First-principles data

compound; space group; system; method; electron affinity [eV]
Ge2MoO6; C2/c; (1 1 -1) face, top layer O, then Ge, from the bulk band edges; HSE06; 4.7
BaCa2P2; P-3m1; (0001) face, top layer Ca, then P, from the bulk band edges; HSE06; 1.1
2H-AuAlO2; P63/mmc; (10-11) surface, ending in O (out of AuO) over Al, from the bulk band edges; r2SCAN; 5.7
ScVPt2Sn2; Pmn2_1; (0 1 1) face, top layer ScPt0.5 (out of ScPtSn), then Sn, from the bulk band edges; HSE06; 3.0